Simulation summary

Formula, Space group, System, Functional, Electronic density of states near the Fermi level (within about 0.4 eV) [states/eV per atom]
VS, P-6m2, "Ti substituting for V, 1 in 18", r2SCAN+D3(BJ)-ATM+SOC, 0.681